Crystal & Space group & Method & Result \\
\hline
C$_{18}$H$_{11}$O$_{7}$PRe$_{2}$ & #2 & r2SCAN+rVV10 & electrons per atom (filled shells, P 3p) 2.6; band centre from the valence band top (filled shells, P 3p) -4.53 eV; electrons per atom (filled shells, O 2p) 4.4; band centre from the valence band top (filled shells, O 2p) -6.29 eV \\
Rh$_{6}$Ga$_{5}$ & #71 & r2SCAN meta-GGA & electrons per atom (filled shells, Rh 4d) 8.4; band centre from the Fermi level (filled shells, Rh 4d) -2.42 eV; electrons per atom (filled shells, Ga 4s) 1.0; band centre from the Fermi level (filled shells, Ga 4s) -7.47 eV; electrons per atom (filled shells, Ga 4p) 2.0; band centre from the Fermi level (filled shells, Ga 4p) -4.07 eV \\
CaLa$_{4}$Zn & #123 & r2SCAN meta-GGA & electrons per atom (filled shells, La 5d) 2.4; band centre from the Fermi level (filled shells, La 5d) -0.91 eV; electrons per atom (filled shells, La 4f) 0.1; band centre from the Fermi level (filled shells, La 4f) -0.63 eV; electrons per atom (filled shells, Zn 3d) 9.9; band centre from the Fermi level (filled shells, Zn 3d) -7.14 eV \\
Sr$_{2}$Zn$_{2}$Sb$_{2}$O & #194 & r2SCAN meta-GGA & electrons per atom (filled shells, O 2p) 5.4; band centre from the valence band top (filled shells, O 2p) -3.62 eV \\
Hf$_{5}$Ti$_{2}$In$_{5}$ & #12 & r2SCAN meta-GGA & electrons per atom (filled shells, In 5p) 2.3; band centre from the Fermi level (filled shells, In 5p) -3.16 eV \\
Sr$_{2}$NiCuSn$_{4}$ & #38 & r2SCAN meta-GGA & electrons per atom (filled shells, Sn 5p) 3.2; band centre from the Fermi level (filled shells, Sn 5p) -2.56 eV \\
BaYCuTe$_{2}$S & #63 & r2SCAN+rVV10 & electrons per atom (filled shells, Ba 5p) 6.0; band centre from the valence band top (filled shells, Ba 5p) -13.37 eV; electrons per atom (filled shells, Y 4d) 2.0; electrons per atom (filled shells, Cu 3d) 9.8; band centre from the valence band top (filled shells, Cu 3d) -2.05 eV; electrons per atom (filled shells, Te 5s) 1.8 \\
BaNiGa & #198 & r2SCAN meta-GGA & electrons per atom (filled shells, Ga 4p) 2.7; band centre from the Fermi level (filled shells, Ga 4p) -1.86 eV \\
Rb$_{2}$Sn$_{2}$(NH$_{3}$) & #14 & r2SCAN+rVV10 & electrons per atom (filled shells, Rb 4p) 6.0; band centre from the valence band top (filled shells, Rb 4p) -12.10 eV; electrons per atom (filled shells, Sn 5s) 1.6; band centre from the valence band top (filled shells, Sn 5s) -5.99 eV; electrons per atom (filled shells, Sn 5p) 2.9; band centre from the valence band top (filled shells, Sn 5p) -1.09 eV \\
Y$_{5}$HfZn$_{6}$ & #71 & r2SCAN meta-GGA & electrons per atom (filled shells, Y 4d) 2.5; band centre from the Fermi level (filled shells, Y 4d) -1.77 eV; electrons per atom (filled shells, Hf 5d) 3.5; band centre from the Fermi level (filled shells, Hf 5d) -1.69 eV; electrons per atom (filled shells, Zn 3d) 9.9; band centre from the Fermi level (filled shells, Zn 3d) -7.21 eV \\
PdPtAgAu & #160 & r2SCAN meta-GGA & electrons per atom (filled shells, Pd 4d) 9.3; band centre from the Fermi level (filled shells, Pd 4d) -2.17 eV; electrons per atom (filled shells, Pt 5d) 9.0; band centre from the Fermi level (filled shells, Pt 5d) -2.80 eV; electrons per atom (filled shells, Ag 4d) 9.9; band centre from the Fermi level (filled shells, Ag 4d) -4.54 eV \\
TaRuRhGe & #119 & r2SCAN meta-GGA & electrons per atom (filled shells, Ge 4s) 1.3; band centre from the Fermi level (filled shells, Ge 4s) -10.34 eV; electrons per atom (filled shells, Ge 4p) 2.9; band centre from the Fermi level (filled shells, Ge 4p) -4.85 eV \\
BaBiAs & #12 & r2SCAN+rVV10 & electrons per atom (filled shells, Ba 5p) 6.0; band centre from the Fermi level (filled shells, Ba 5p) -13.66 eV; electrons per atom (filled shells, Bi 6s) 1.9; band centre from the Fermi level (filled shells, Bi 6s) -10.97 eV; electrons per atom (filled shells, Bi 6p) 3.4; band centre from the Fermi level (filled shells, Bi 6p) -2.65 eV \\
TaNbCu2Al2 & Amm2 & r2SCAN meta-GGA & electrons per atom (filled shells, Al 3p) 2.5; band centre from the Fermi level (filled shells, Al 3p) -3.51 eV \\
AgBiCr4O14 & I4 & r2SCAN meta-GGA & electrons per atom (filled shells, Cr 3d) 3.9; band centre from the valence band top (filled shells, Cr 3d) -4.22 eV; electrons per atom (filled shells, O 2p) 4.6; band centre from the valence band top (filled shells, O 2p) -2.82 eV \\
Mg$_{3}$RhGa & #63 & r2SCAN meta-GGA & electrons per atom (filled shells, Rh 4d) 8.8; band centre from the Fermi level (filled shells, Rh 4d) -2.64 eV; electrons per atom (filled shells, Ga 4s) 1.5; band centre from the Fermi level (filled shells, Ga 4s) -6.71 eV; electrons per atom (filled shells, Ga 4p) 3.2; band centre from the Fermi level (filled shells, Ga 4p) -2.86 eV \\
CrGeON & P4/nmm & r2SCAN+rVV10 & electrons per atom (filled shells, Cr 3d) 4.5; band centre from the Fermi level (filled shells, Cr 3d) -3.04 eV; electrons per atom (filled shells, Ge 4s) 1.6; band centre from the Fermi level (filled shells, Ge 4s) -6.83 eV; electrons per atom (filled shells, Ge 4p) 1.3; band centre from the Fermi level (filled shells, Ge 4p) -5.07 eV \\
Ni$_{7}$GaBi$_{2}$As$_{2}$ & #139 & r2SCAN meta-GGA & electrons per atom (filled shells, As 4p) 3.7; band centre from the Fermi level (filled shells, As 4p) -3.79 eV \\
La$_{10}$In$_{3}$As$_{3}$ & #189 & r2SCAN meta-GGA & electrons per atom (filled shells, La 5d) 2.1; band centre from the Fermi level (filled shells, La 5d) -1.45 eV; electrons per atom (filled shells, La 4f) 0.1; band centre from the Fermi level (filled shells, La 4f) -1.14 eV; electrons per atom (filled shells, In 5s) 1.2; band centre from the Fermi level (filled shells, In 5s) -5.23 eV \\
Eu$_{3}$IrO$_{7}$ & #63 & r2SCAN meta-GGA & electrons per atom (filled shells, O 2p) 4.8; band centre from the Fermi level (filled shells, O 2p) -3.35 eV \\
CH$_{7}$F$_{5}$N$_{4}$Zr & #62 & r2SCAN+rVV10 & electrons per atom (filled shells, Zr 4d) 1.5; band centre from the valence band top (filled shells, Zr 4d) -4.80 eV; electrons per atom (filled shells, C 2p) 1.8; band centre from the valence band top (filled shells, C 2p) -5.84 eV; electrons per atom (filled shells, N 2p) 4.0; band centre from the valence band top (filled shells, N 2p) -4.53 eV \\
Sc$_{4}$Ru$_{2}$CuSn & #166 & r2SCAN meta-GGA & electrons per atom (filled shells, Sn 5s) 1.4; band centre from the Fermi level (filled shells, Sn 5s) -8.24 eV; electrons per atom (filled shells, Sn 5p) 3.2; band centre from the Fermi level (filled shells, Sn 5p) -3.01 eV \\
VCu2Zn3 & P4/mmm & r2SCAN meta-GGA & electrons per atom (filled shells, V 3d) 4.2; band centre from the Fermi level (filled shells, V 3d) -1.55 eV; electrons per atom (filled shells, Cu 3d) 9.8; band centre from the Fermi level (filled shells, Cu 3d) -3.38 eV; electrons per atom (filled shells, Zn 3d) 10; band centre from the Fermi level (filled shells, Zn 3d) -7.66 eV \\
Sc10Sb3Te3 & P-62m & r2SCAN meta-GGA & electrons per atom (filled shells, Te 5s) 1.7; band centre from the Fermi level (filled shells, Te 5s) -13.12 eV; electrons per atom (filled shells, Te 5p) 4.5; band centre from the Fermi level (filled shells, Te 5p) -4.89 eV \\
YMg$_{4}$Ru & #65 & r2SCAN meta-GGA & electrons per atom (filled shells, Y 4d) 2.3; band centre from the Fermi level (filled shells, Y 4d) -2.01 eV; electrons per atom (filled shells, Ru 4d) 7.9; band centre from the Fermi level (filled shells, Ru 4d) -1.74 eV \\
BaPdPtAs$_{2}$ & #139 & r2SCAN meta-GGA & electrons per atom (filled shells, Ba 5p) 6.0; band centre from the Fermi level (filled shells, Ba 5p) -13.16 eV; electrons per atom (filled shells, Pd 4d) 9.4; band centre from the Fermi level (filled shells, Pd 4d) -2.65 eV; electrons per atom (filled shells, Pt 5d) 9.0; band centre from the Fermi level (filled shells, Pt 5d) -3.77 eV \\
AuZn$_{15}$ & #187 & r2SCAN meta-GGA & electrons per atom (filled shells, Au 5d) 9.8; band centre from the Fermi level (filled shells, Au 5d) -5.78 eV; electrons per atom (filled shells, Zn 3d) 10; band centre from the Fermi level (filled shells, Zn 3d) -8.15 eV \\
Ca$_{4}$Pd$_{2}$Zn$_{3}$ & #12 & r2SCAN meta-GGA & electrons per atom (filled shells, Pd 4d) 9.7; band centre from the Fermi level (filled shells, Pd 4d) -3.26 eV; electrons per atom (filled shells, Zn 3d) 10; band centre from the Fermi level (filled shells, Zn 3d) -7.31 eV \\
Pd4CuAu3 & I4/mmm & r2SCAN meta-GGA & electrons per atom (filled shells, Pd 4d) 9.4; band centre from the Fermi level (filled shells, Pd 4d) -2.16 eV; electrons per atom (filled shells, Cu 3d) 9.8; band centre from the Fermi level (filled shells, Cu 3d) -1.94 eV; electrons per atom (filled shells, Au 5d) 9.7; band centre from the Fermi level (filled shells, Au 5d) -4.10 eV \\
In3CrO6 & P21/c & r2SCAN+U & electrons per atom (filled shells, O 2p) 4.9; band centre from the valence band top (filled shells, O 2p) -2.99 eV \\
SrTiPt2Zn & I-4m2 & r2SCAN meta-GGA & electrons per atom (filled shells, Ti 3d) 2.9; band centre from the Fermi level (filled shells, Ti 3d) -2.30 eV; electrons per atom (filled shells, Pt 5d) 9.2; band centre from the Fermi level (filled shells, Pt 5d) -3.79 eV; electrons per atom (filled shells, Zn 3d) 10; band centre from the Fermi level (filled shells, Zn 3d) -7.37 eV \\
Ca$_{3}$V$_{2}$O$_{3}$S$_{4}$ & #173 & r2SCAN meta-GGA & electrons per atom (filled shells, V 3d) 3.3; band centre from the valence band top (filled shells, V 3d) -3.69 eV; electrons per atom (filled shells, O 2p) 4.9; band centre from the valence band top (filled shells, O 2p) -4.93 eV; electrons per atom (filled shells, S 3p) 5.0; band centre from the valence band top (filled shells, S 3p) -3.02 eV \\